DFT results

formula  space group  case  theory  remark  result  measured
AuGaGeSe4  I-4  -  GGA-PBE  -  lowest optical phonon at the zone centre (negative if imaginary) 32.05 cm⁻¹  -
TiSiN2O  Cc  -  GGA-PBE  -  lowest optical phonon at the zone centre (negative if imaginary) 144.5 cm⁻¹; mean electronic relative permittivity 4.816; long-wavelength refractive index (mean over directions) 2.195  -
Mo2RuCo  P4/mmm  keeping the Ta2RuCo lattice  GGA-PBEsol  -  lowest optical phonon at the zone centre (negative if imaginary) -95.37 cm⁻¹  -
corderoite (Hg3S2Cl2)  I213  at 1 GPa  PBE+D3(BJ)  -  lowest optical phonon at the zone centre (negative if imaginary) 33.92 cm⁻¹  -
Al4SbP3  P-43m  uniaxial strain ∥ [001]: +2%  MACE-MPA-0+D3(BJ) (machine-learned potential)  -  lowest optical phonon at the zone centre (negative if imaginary) 97.81 cm⁻¹  -
B7N2P3As2  Imm2  -  GGA-PBEsol  -  lowest optical phonon at the zone centre (negative if imaginary) 111.6 cm⁻¹  -
InBAs2  P-4m2  -  DFT-LDA  -  lowest optical phonon at the zone centre (negative if imaginary) 74.06 cm⁻¹  -
tungsten trisulfide (WS3)  Pm-3m  +3% (001) biaxial strain  GGA-PBEsol  doubtful  lowest optical phonon at the zone centre (negative if imaginary) -84.61 cm⁻¹  -
fluorite-type Al2Cu  -  at 5 gigapascals  GGA-PBE  -  lowest optical phonon at the zone centre (negative if imaginary) 290.5 cm⁻¹  -
NbZrSi2O8  I-4m2  -  MACE-MPA-0 (machine-learned potential)  -  lowest optical phonon at the zone centre (negative if imaginary) 136.4 cm⁻¹  -
cadmium sulfide (CdS)  P6_3/mmc  -  rev-vdW-DF2  -  lowest optical phonon at the zone centre (negative if imaginary) 58.90 cm⁻¹  -
Al6Sb5Bi  P-4m2  -  PET-OMAD-S (machine-learned potential)  -  lowest optical phonon at the zone centre (negative if imaginary) 40.29 cm⁻¹  -
Mg2SeTe  R3m  -  GGA-PBEsol  -  lowest optical phonon at the zone centre (negative if imaginary) 43.90 cm⁻¹  -
Li2GaAlO4  C2/m  -  GGA-PBEsol  -  lowest optical phonon at the zone centre (negative if imaginary) 227.3 cm⁻¹; mean electronic relative permittivity 3.420; long-wavelength refractive index (mean over directions) 1.849  -
InH3O3  P6_3/m  -  GGA-PBEsol  -  lowest optical phonon at the zone centre (negative if imaginary) -40.15 cm⁻¹; mean electronic relative permittivity 3.255; long-wavelength refractive index (mean over directions) 1.804; birefringence (extraordinary less ordinary index) 0.188  InH3O3 (dzhalindite, Im-3): refractive index 1.716 (at 589 nm)
MgAg2  Cmcm  at 12 gigapascals  WC  doubtful: it relaxed to a cell whose proportions differ from the given one's by over 8%  lowest optical phonon at the zone centre (negative if imaginary) 25.48 cm⁻¹  -
W2SSe3  P3m1  +1.5% biaxial strain in the (0001) plane, other dimensions held  PBE+D3(BJ)  -  lowest optical phonon at the zone centre (negative if imaginary) 24.80 cm⁻¹  -
vanadium(III) oxychloride (VOCl)  Pmmn  -  rVV10  -  lowest optical phonon at the zone centre (negative if imaginary) 53.46 cm⁻¹  -
orthorhombic silicon diselenide  -  -  PBE+D3(BJ)  -  lowest optical phonon at the zone centre (negative if imaginary) 55.97 cm⁻¹  -
W2Mo  P-3m1  +1.5% biaxial strain in the (0001) plane  GGA-PBEsol  -  lowest optical phonon at the zone centre (negative if imaginary) 151.0 cm⁻¹  -
PbCd2SSe2  P-3m1  +3.6% biaxial strain in the (0001) plane  WC  -  lowest optical phonon at the zone centre (negative if imaginary) 31.41 cm⁻¹  -
aluminum tantalate (AlTaO4)  Cmmm  -  GGA-PBE  -  lowest optical phonon at the zone centre (negative if imaginary) 94.35 cm⁻¹; mean electronic relative permittivity 4.656; long-wavelength refractive index (mean over directions) 2.158  -
rorisite (CaFCl)  P4/nmm  -  GGA-PBEsol  -  lowest optical phonon at the zone centre (negative if imaginary) 140.4 cm⁻¹  -
In5Al2NAs6  Imm2  -  PET-OMAD-S+D3(BJ) (machine-learned potential)  -  lowest optical phonon at the zone centre (negative if imaginary) 33.47 cm⁻¹  -